DFT results

Compound & System & Functional & Remark & Electron barrier [eV] & Hole barrier [eV] \\
\hline
hexagonal Ti$_{2}$GaC (0001)/trigonal Mg$_{4}$Ta$_{2}$O$_{9}$ (0001) Schottky contact & - & r²SCAN+rVV10 with HSE06 band edges & this method failed a lab check: a barrier's change between two metals on one substrate & 0.36 & 5.53 \\
Pt on ZnTe(001) & - & r²SCAN with HSE06 band edges & this method failed a lab check: a barrier's change between two contacts on one III–V crystal; this method failed a lab check: a barrier's change between two nitrides or other such compounds on Si or Ge & 1.22 & 0.74 \\
rhombohedral Ti$_{8}$C$_{5}$ (0001)/rocksaline MgMoN$_{2}$ (0001) Schottky contact & - & r²SCAN+rVV10 with HSE06 band edges & this method failed a lab check: a barrier's change between two metals on one substrate & 1.54 & -0.26 \\
Se in place of P at the interface of Au(001) on InP(001) & 1.43×10¹⁴ per cm² & r2SCAN & the Fermi level reaches a band edge; a lone dopant may differ; an idealized interface; this method failed its lab check on Si and Ge & 0.04 & 0.99 \\